Calculated properties

compound & space group & functional & 11 component of the elastic stiffness tensor in Voigt notation [GPa] & 12 component of the elastic stiffness tensor in Voigt notation [GPa] & 13 component of the elastic stiffness tensor in Voigt notation [GPa] & 22 component of the elastic stiffness tensor in Voigt notation [GPa] & 23 component of the elastic stiffness tensor in Voigt notation [GPa] & 33 component of the elastic stiffness tensor in Voigt notation [GPa] \\
\hline
Ga2PdDy & Cmcm, No. 63 & r2SCAN meta-GGA & 189 & 68.9 & 96.0 & 187 & 63.3 & 155 \\